[r2SCAN+rVV10] Y,Ce-codoped polar orthorhombic (Pca2_1) HfO₂ with Y on 12.5% and Ce on 6.25% of the cation sites and compensating vacancies on 3.12% of the O sites, σ = 0, Hf₂₆Y₄Ce₂O₆₂ SQS (one configuration), homogeneous P reversal through Pbcm, O anions traversing the metal planes (remark: this method missed its lab check; the polar phase is strongly distorted; real films switch at far lower fields): intrinsic coercive field from the path's steepest slope (forward) = 28.2 MV/cm, intrinsic coercive field from the path's steepest slope (backward) = 25.9 MV/cm
[LDA] anion-doped polar o-ZrO₂ with 3.12% of the anion sites occupied by N and 1.56% of the O sites vacant as charge compensation, Pbcm-mediated uniform switching, O displaced through the metal planes, Zr₃₂O₆₁N₂ supercell, no external stress (remark: the same calculation in r2SCAN+rVV10 missed its lab check; real films switch at far lower fields): intrinsic coercive field from the path's steepest slope (forward) = 16.5 MV/cm, intrinsic coercive field from the path's steepest slope (backward) = 16.5 MV/cm
[r2SCAN+rVV10] wurtzite GaN with B on 8.33% of the cation sites, (0001) film at +3% biaxial strain, one quasi-random Ga44B4N48 cell, uniform polarization reversal through the layered hexagonal structure (remark: this method missed its lab check; real films switch at far lower fields): intrinsic coercive field from the path's steepest slope (forward) = 35.0 MV/cm, intrinsic coercive field from the path's steepest slope (backward) = 34.9 MV/cm
[r2SCAN+rVV10] ZrO₂:Sc (Pca2₁, 6.25% cation-site substitution, 1.56% of O sites vacant for charge balance), (001)-oriented film at +2% epitaxial strain, biaxial, one Zr₃₀Sc₂O₆₃ special quasirandom structure, uniform switching through the Pbcm phase, oxygen ions passing through the cation planes (remark: this method missed its lab check; real films switch at far lower fields): intrinsic coercive field from the path's steepest slope (forward) = 14.3 MV/cm, intrinsic coercive field from the path's steepest slope (backward) = 14.1 MV/cm
[LDA] polar orthorhombic (Pca21) HfO2 with La on 6.25% of the cation sites and W on 3.12% of the cation sites, stress-free, one quasi-random Hf29La2WO64 cell, uniform polarization reversal through the tetragonal structure (remark: the same calculation in r2SCAN+rVV10 missed its lab check; real films switch at far lower fields): intrinsic coercive field from the path's steepest slope (forward) = 13.0 MV/cm, intrinsic coercive field from the path's steepest slope (backward) = 15.0 MV/cm
[LDA] ZrO₂:Gd (Pca2₁, 6.25% cation-site substitution, 1.56% of O sites vacant for charge balance), fully relaxed, one Zr₃₀Gd₂O₆₃ SQS, uniform switching through the tetragonal P4_2/nmc structure (remark: the same calculation in r2SCAN+rVV10 missed its lab check; real films switch at far lower fields): intrinsic coercive field from the path's steepest slope (forward) = 10.2 MV/cm, intrinsic coercive field from the path's steepest slope (backward) = 8.7 MV/cm
[PBEsol] polar orthorhombic (Pca21) Hf0.5Zr0.5O2 with La on 6.25% of the cation sites and compensating vacancies on 1.56% of the O sites, stress-free, one quasi-random Hf15Zr15La2O63 cell, uniform polarization reversal with oxygen crossing the cation planes, through Pbcm (remark: the same calculation in r2SCAN+rVV10 missed its lab check; real films switch at far lower fields): intrinsic coercive field from the path's steepest slope (forward) = 16.8 MV/cm, intrinsic coercive field from the path's steepest slope (backward) = 17.0 MV/cm
[PBEsol] polar orthorhombic (Pca21) HfO2 with Sc on 18.8% of the cation sites and compensating vacancies on 4.69% of the O sites, stress-free, one quasi-random Hf26Sc6O61 cell, uniform polarization reversal with the polar and spacer layers swapping roles (remark: the same calculation in r2SCAN+rVV10 missed its lab check; the polar phase is strongly distorted; a more distorted form of the stress-free polar phase is lower; real films switch at far lower fields): intrinsic coercive field from the path's steepest slope (forward) = 8.7 MV/cm, intrinsic coercive field from the path's steepest slope (backward) = 1.8 MV/cm
[PBEsol] wurtzite AlN with Gd on 16.7% of the cation sites, (0001) film at +3% biaxial strain, one quasi-random Al40Gd8N48 cell, uniform polarization reversal through the layered hexagonal structure (remark: the same calculation in r2SCAN+rVV10 missed its lab check; real films switch at far lower fields): intrinsic coercive field from the path's steepest slope (forward) = 20.5 MV/cm, intrinsic coercive field from the path's steepest slope (backward) = 20.4 MV/cm
[LDA] Hf₀.₅Zr₀.₅O₂:La (Pca2₁, 6.25% cation-site substitution, 1.56% of O sites vacant for charge balance), (111)-oriented film at -1% epitaxial strain, biaxial, one Hf₁₅Zr₁₅La₂O₆₃ special quasirandom structure, uniform switching through the t-phase (remark: the same calculation in r2SCAN+rVV10 missed its lab check; the tetragonal structure is distorted; real films switch at far lower fields): intrinsic coercive field from the path's steepest slope (forward) = 9.6 MV/cm, intrinsic coercive field from the path's steepest slope (backward) = 6.6 MV/cm
[r²SCAN] polar Pca2₁ HfO₂ with cation-site fractions of 3.12% Lu and 3.12% Nb, fully relaxed, one Hf₃₀LuNbO₆₄ SQS, uniform switching through the tetragonal P4_2/nmc structure (remark: the same calculation in r2SCAN+rVV10 missed its lab check; real films switch at far lower fields): intrinsic coercive field from the path's steepest slope (forward) = 17.7 MV/cm, intrinsic coercive field from the path's steepest slope (backward) = 17.1 MV/cm
[r²SCAN] germanium-doped ZrO₂ in the polar Pca2_1 phase, Ge on 3.12% of cation sites, stress-free cell, one SQS of composition Zr₃₁GeO₆₄, uniform +P to -P reversal, polar ↔ spacer layers (remark: the same calculation in r2SCAN+rVV10 missed its lab check; real films switch at far lower fields): intrinsic coercive field from the path's steepest slope (forward) = 8.3 MV/cm, intrinsic coercive field from the path's steepest slope (backward) = 8.1 MV/cm
[PBEsol] polar orthorhombic (Pca21) HfO₂ with Al on 6.25% of the cation sites and compensating vacancies on 1.56% of the O sites, with the dopants filling adjacent cation planes in turn, normal to the polar phase's b axis, zero stress, Hf₃₀Al₂O₆₃ supercell, homogeneous polarization switching via the tetragonal phase (remark: the same calculation in r2SCAN+rVV10 missed its lab check; real films switch at far lower fields): intrinsic coercive field from the path's steepest slope (forward) = 11.1 MV/cm, intrinsic coercive field from the path's steepest slope (backward) = 7.2 MV/cm
[LDA] polar orthorhombic (Pca21) Hf0.5Zr0.5O2 with Sc on 6.25% of the cation sites and compensating vacancies on 1.56% of the O sites, (001) film at +1% biaxial strain, one quasi-random Hf15Zr15Sc2O63 cell, uniform polarization reversal through the tetragonal structure (remark: the same calculation in r2SCAN+rVV10 missed its lab check; real films switch at far lower fields): intrinsic coercive field from the path's steepest slope (forward) = 11.3 MV/cm, intrinsic coercive field from the path's steepest slope (backward) = 10.8 MV/cm
[PBEsol] lutetium-doped wurtzite AlN (8.33% of cation sites), zero stress, single Al₄₄Lu₄N₄₈ SQS, homogeneous polarization switching via the nonpolar h-BN-like phase (remark: the same calculation in r2SCAN+rVV10 missed its lab check; real films switch at far lower fields): intrinsic coercive field from the path's steepest slope (forward) = 23.4 MV/cm, intrinsic coercive field from the path's steepest slope (backward) = 23.4 MV/cm
[r2SCAN+rVV10] polar orthorhombic (Pca21) ZrO2 with Ca on 3.12% of the cation sites and compensating vacancies on 1.56% of the O sites, (001) film at +3% biaxial strain, one quasi-random Zr31CaO63 cell, uniform polarization reversal with oxygen crossing the cation planes, through Pbcm (remark: this method missed its lab check; real films switch at far lower fields): intrinsic coercive field from the path's steepest slope (forward) = 14.0 MV/cm, intrinsic coercive field from the path's steepest slope (backward) = 14.0 MV/cm
[r2SCAN+rVV10] orthorhombic Pca2_1 ZrO₂ doped with Sn on 6.25% of the cation sites, with uncompensated vacancies on 1.56% of the O sites, stress-free cell, one SQS of composition Zr₃₀Sn₂O₆₃, uniform +P to -P reversal, polar ↔ spacer layers (remark: this method missed its lab check; real films switch at far lower fields): intrinsic coercive field from the path's steepest slope (forward) = 8.5 MV/cm, intrinsic coercive field from the path's steepest slope (backward) = 6.8 MV/cm
[r²SCAN] Pca21-phase HfO₂ in which Zr fills adjacent cation planes normal to a in turn, on 25% of the cation sites, Pbcm-mediated uniform switching, O displaced through the metal planes, Hf₂₄Zr₈O₆₄ supercell, no external stress (remark: the same calculation in r2SCAN+rVV10 missed its lab check; real films switch at far lower fields): intrinsic coercive field from the path's steepest slope (forward) = 17.3 MV/cm, intrinsic coercive field from the path's steepest slope (backward) = 17.4 MV/cm
[PBEsol] ZrO₂:Ca (Pca2₁, 6.25% cation-site substitution, 3.12% of O sites vacant for charge balance), σ = 0, Zr₃₀Ca₂O₆₂ SQS (one configuration), homogeneous P reversal through Pbcm, O anions traversing the metal planes (remark: the same calculation in r2SCAN+rVV10 missed its lab check; the polar phase is strongly distorted; real films switch at far lower fields): intrinsic coercive field from the path's steepest slope (forward) = 15.1 MV/cm, intrinsic coercive field from the path's steepest slope (backward) = 19.4 MV/cm
[PBEsol] Hf₀.₅Zr₀.₅O₂ in the polar orthorhombic Pca2_1 phase, (111) film, +2% biaxial strain, Hf₁₆Zr₁₆O₆₄ SQS cell, homogeneous polarization switching with polar and spacer layers interchanged (remark: the same calculation in r2SCAN+rVV10 missed its lab check; another path to the same state is lower; real films switch at far lower fields): intrinsic coercive field from the path's steepest slope (forward) = 15.6 MV/cm, intrinsic coercive field from the path's steepest slope (backward) = 14.5 MV/cm
[r²SCAN] wurtzite-structure GaN containing 25 at.% calcium and 25 at.% hafnium relative to total cations, zero stress, single Ga₂₄Ca₁₂Hf₁₂N₄₈ SQS, homogeneous polarization switching via the nonpolar h-BN-like phase (remark: the same calculation in r2SCAN+rVV10 missed its lab check; real films switch at far lower fields): intrinsic coercive field from the path's steepest slope (forward) = 13.3 MV/cm, intrinsic coercive field from the path's steepest slope (backward) = 13.5 MV/cm
[PBEsol] polar orthorhombic (Pca21) Hf0.5Zr0.5O2 with Al on 6.25% of the cation sites and compensating vacancies on 1.56% of the O sites, (001) film at -1% biaxial strain, one quasi-random Hf15Zr15Al2O63 cell, uniform polarization reversal with the polar and spacer layers swapping roles (remark: the same calculation in r2SCAN+rVV10 missed its lab check; real films switch at far lower fields): intrinsic coercive field from the path's steepest slope (forward) = 9.0 MV/cm, intrinsic coercive field from the path's steepest slope (backward) = 5.0 MV/cm
[PBEsol] wurtzite Al₀.₇₅Sc₀.₂₅N with substitutional Mg (2.08% of cations) and substitutional O (2.08% of anions), zero stress, single Al₃₅Sc₁₂MgN₄₇O SQS, homogeneous polarization switching via the nonpolar h-BN-like phase (remark: the same calculation in r2SCAN+rVV10 missed its lab check; real films switch at far lower fields): intrinsic coercive field from the path's steepest slope (forward) = 13.1 MV/cm, intrinsic coercive field from the path's steepest slope (backward) = 12.9 MV/cm
[LDA] polar Pca2₁ HfO₂ with cation-site fractions of 6.25% Y and 6.25% Ta, fully relaxed, one Hf₂₈Y₂Ta₂O₆₄ SQS, uniform switching through the tetragonal P4_2/nmc structure (remark: the same calculation in r2SCAN+rVV10 missed its lab check; real films switch at far lower fields): intrinsic coercive field from the path's steepest slope (forward) = 16.1 MV/cm, intrinsic coercive field from the path's steepest slope (backward) = 16.8 MV/cm
[LDA] wurtzite GaN with Sc on 8.33% of the cation sites, stress-free, one quasi-random Ga44Sc4N48 cell, uniform polarization reversal through the layered hexagonal structure (remark: the same calculation in r2SCAN+rVV10 missed its lab check; real films switch at far lower fields): intrinsic coercive field from the path's steepest slope (forward) = 35.7 MV/cm, intrinsic coercive field from the path's steepest slope (backward) = 35.7 MV/cm
[r²SCAN] La,Gd-codoped polar orthorhombic (Pca2_1) HfO₂ with La on 3.12% and Gd on 3.12% of the cation sites and compensating vacancies on 1.56% of the O sites, σ = 0, Hf₃₀LaGdO₆₃ SQS (one configuration), homogeneous P reversal through Pbcm, O anions traversing the metal planes (remark: the same calculation in r2SCAN+rVV10 missed its lab check; real films switch at far lower fields): intrinsic coercive field from the path's steepest slope (forward) = 18.6 MV/cm, intrinsic coercive field from the path's steepest slope (backward) = 18.6 MV/cm
[r²SCAN] orthorhombic Pca2_1 ZrO₂ doped with Ge on 3.12% of the cation sites, with uncompensated vacancies on 3.12% of the O sites, σ = 0, Zr₃₁GeO₆₂ SQS (one configuration), homogeneous P reversal through Pbcm, O anions traversing the metal planes (remark: the same calculation in r2SCAN+rVV10 missed its lab check; real films switch at far lower fields): intrinsic coercive field from the path's steepest slope (forward) = 12.4 MV/cm, intrinsic coercive field from the path's steepest slope (backward) = 12.4 MV/cm
[LDA] tellurium-doped HfO₂ in the polar Pca2_1 phase, Te on 3.12% of cation sites, σ = 0, Hf₃₁TeO₆₄ SQS (one configuration), homogeneous P reversal through Pbcm, O anions traversing the metal planes (remark: the same calculation in r2SCAN+rVV10 missed its lab check; real films switch at far lower fields): intrinsic coercive field from the path's steepest slope (forward) = 19.1 MV/cm, intrinsic coercive field from the path's steepest slope (backward) = 18.3 MV/cm
[PBEsol] Hf₀.₅Zr₀.₅O₂:La (Pca2₁, 12.5% cation-site substitution, 3.12% of O sites vacant for charge balance), σ = 0, Hf₁₄Zr₁₄La₄O₆₂ SQS (one configuration), homogeneous P reversal through Pbcm, O anions traversing the metal planes (remark: the same calculation in r2SCAN+rVV10 missed its lab check; includes an atom's hop to another site; real films switch at far lower fields): intrinsic coercive field from the path's steepest slope (forward) = 16.0 MV/cm, intrinsic coercive field from the path's steepest slope (backward) = 32.0 MV/cm
[LDA] lanthanum-substituted ZrO₂ in the ferroelectric o-phase (Pca21) with a cation doping level of 6.25%, a compensating vacancy concentration of 1.56% of O sites and sequential dopant filling of adjacent (001) cation layers, zero stress, Zr₃₀La₂O₆₃ supercell, homogeneous polarization switching via the tetragonal phase (remark: the same calculation in r2SCAN+rVV10 missed its lab check; real films switch at far lower fields): intrinsic coercive field from the path's steepest slope (forward) = 13.6 MV/cm, intrinsic coercive field from the path's steepest slope (backward) = 8.5 MV/cm
[r2SCAN+rVV10] titanium-doped Hf₀.₅Zr₀.₅O₂ in the polar Pca2_1 phase, Ti on 6.25% of cation sites, (111)-oriented film at -3% epitaxial strain, biaxial, one Hf₁₅Zr₁₅Ti₂O₆₄ special quasirandom structure, uniform switching through the Pbcm phase, oxygen ions passing through the cation planes (remark: this method missed its lab check; real films switch at far lower fields): intrinsic coercive field from the path's steepest slope (forward) = 13.2 MV/cm, intrinsic coercive field from the path's steepest slope (backward) = 12.6 MV/cm
[PBEsol] lanthanum-doped wurtzite Al₀.₆₇Sc₀.₃₃N (8.33% of cation sites), (0001) layer under equibiaxial strain of 0%, one Al₂₈Sc₁₆La₄N₄₈ special quasi-random cell, domain-wall-free polarity inversion through the h-BN-like layered structure (remark: the same calculation in r2SCAN+rVV10 missed its lab check; real films switch at far lower fields): intrinsic coercive field from the path's steepest slope (forward) = 23.3 MV/cm, intrinsic coercive field from the path's steepest slope (backward) = 23.9 MV/cm